Simulation summary

Within r2SCAN meta-GGA, a (110)-oriented film of Zr2TaFe (with a thickness of about 9 Å) (remark: doubtful) is found to have a maximum local spin moment of 2.000 μ_B.
Within RS-DDH, a neutral missing Sb atom in Sr2SbBr (R-3m) (calculated in a cell of 28 atoms) is found to have a maximum local spin moment of 0.009 μ_B.
The (110) surface plane of fergusonite samarium niobate (9.7 Å thick film) was studied in DFT (PBEsol), where its maximum local spin moment equals 4.920 μ_B.
Within r2SCAN meta-GGA, Cr substituting for Ta in tantala (Ta2O5) (Pmmn) (doped with 6.25% chromium) (remark: doubtful: differences from other cells or methods may come from unequal k-meshes, smearings or other settings) is found to have a maximum local spin moment of 0.944 μ_B.
A (010)-oriented film of SrNiF4 (thickness ≈ 7 Å, indices referred to the ordered cell) was studied in HSE06 hybrid DFT (remark: not the ground state), where its maximum local spin moment equals 1.791 μ_B.
Within r2SCAN meta-GGA, Rb3NiO2 (P42/mnm) is found to have a maximum local spin moment of 0.847 μ_B.
W substituting for Mo in lacunar spinel Mo4GaS8 (F-43m) (doped with 6.25% tungsten) was studied in r2SCAN meta-GGA, where its maximum local spin moment equals 0.205 μ_B.
Within DFT (PBEsol), V2CdCl6 (C2/m) (remark: not the ground state) is found to have a maximum local spin moment of 3.119 μ_B.
Within DFT (PBEsol), ZrNbCo4 (F-43m) (remark: doubtful) is found to have a maximum local spin moment of 0.106 μ_B.
Se substituting for Ag in orthorhombic AgCNS (sublattice concentration 1/8) was studied in DFT (PBEsol) (remark: doubtful: the result may have an error that comes from the set-up or the analysis), where its maximum local spin moment equals 0.143 μ_B.
M-europium orthotantalate was studied in HSE06 hybrid DFT, where its maximum local spin moment equals 5.964 μ_B.
UVMoO6 (Cm) was studied in DFT (PBEsol), where its maximum local spin moment equals 1.662 μ_B.